Computed values

When the NaPrS2 (11-20) surface [R-3m, No. 166] (d_slab = 4.1 Å) is calculated with DFT-PBEsol, the magnetic moment per atom is 0.50 μ_B/atom.